trigonal BiPO4(0001) on α-ZnAl2S4(111) / r²SCAN+rVV10 with HSE06 band edges (remark: this method missed its lab check) / conduction offset (film less substrate): -0.50 eV
orthorhombic PdSe2(001) on cubic SiGe(110) / r²SCAN+rVV10 with HSE06 band edges / conduction offset (film less substrate): -0.05 eV
C-type Dy2O3(110) on sillenite Bi12GeO20(110) / r²SCAN+rVV10 with HSE06 band edges (remark: 4f levels left out; this method missed its lab check) / conduction offset (film less substrate): 2.05 eV
cubic PbS(100) on hexagonal WSe2(0001) / r²SCAN+rVV10 with HSE06 band edges (remark: this method missed its lab check) / conduction offset (film less substrate): -0.33 eV
tetragonal AgGaS2(101) on chalcopyrite MgGeP2(101), coincidence cell 2 / r²SCAN+rVV10 with dielectric-dependent hybrid r²SCAN band edges (remark: this method missed its lab check) / conduction offset (film less substrate): -0.17 eV
tetragonal BiOF(001) on orthorhombic BaB2Se6(001) / r²SCAN+rVV10 with HSE06 band edges (remark: this method missed its lab check) / conduction offset (film less substrate): -0.69 eV
R3m InSe(0001) on Pnma BiCuS2(100) / r²SCAN+rVV10 with HSE06 band edges (remark: this method missed its lab check) / conduction offset (film less substrate): -0.76 eV
I4/mmm Bi2O2Se(103) on F-43m AlAs(110) / r²SCAN+rVV10 with HSE06 band edges / conduction offset (film less substrate): -1.74 eV